Computed values

WC run on α-GaLiO2, N incorporated on the O sublattice, substitution level 1/14 (remark: doubtful: it includes the strain energy of another functional's geometry) finished: energy of substitution = 5.1 eV
PBE0@PBE run on 3R-GaSe, isolated sheet, 1-layer finished: ionization potential (IP) = 6.6 eV; vs expt.: GaSe (phase not stated): ionisation energy = 5.4 eV